Simulation summary

PET-OMat-S (machine-learned potential) gives tetragonal AgIn2AsSe2 (I-4m2) a second-order elastic constant C44 of 23.13 GPa, a Voigt-Reuss-Hill Poisson ratio ν_VRH of 0.329, a longitudinal wave speed c_L in a polycrystal of 3.548 km s⁻¹, a v_t (polycrystal) of 1.792 km s⁻¹ and a θ_D from the mean sound velocity of 194.1 K.
DFT-HSE06 predicts that tetragonal CeIrGa3 (I4mm) (remark: doubtful: the cells may be in different spin or electronic states, so their differences needn't come from the stated change) has a DOS near E_F (about ±0.2 eV) of 0.604 states/eV per atom.
DFT-r2SCAN predicts that phi-AgIn2 (I4/mcm) (-0.75% uniaxial strain along [001]) has a DOS near E_F (about ±0.2 eV) of 0.383 states/eV per atom.
DFT-HSE06 predicts that tetragonal MgTl2HfTe4 (P42/mcm) (remark: doubtful: it includes the strain energy of another functional's geometry) has an E − E(I-42m ordering) of 103.7 meV atom⁻¹.
DFT-PBEsol gives TiNb5NiPt (Pmm2) (+1.5% biaxial strain in the (100) plane) a DOS near E_F (about ±0.2 eV) of 0.834 states/eV per atom, an elastic strain energy of 9.224 meV atom⁻¹ and an avg. in-plane stress (+ = tension) of 5.968 GPa.
DFT-PBEsol gives orthorhombic PtCuNi2Al4 (Amm2) a DOS near E_F (about ±0.2 eV) of 0.310 states/eV per atom.
vdW-DF3-opt2 gives tetragonal carbon ditelluride (P42/mnm) a computed minimum vertical band gap of 1.434 eV.
LDA+U predicts that cubic ordered K0.5Rb0.5UO3 (Fm-3m) (uniaxial ε_[111] = +3%, ε_⊥ = 0) has a maximum site-projected spin moment of 0.866 Bohr magnetons, an elastic strain energy of 9.470 meV atom⁻¹ and a uniaxial stress σ (positive in tension) of 6.329 GPa.